With rVV10, we obtain for C2H7N3S2 (P-1) (remark: doubtful: two programs disagree under rVV10) a hole eff. mass (directional harmonic avg.) of 3.831 m0.
With TASK, we obtain for C12O12Ru4S4 (I-43m) (remark: doubtful) a hole eff. mass (directional harmonic avg.) of 7.767 m0.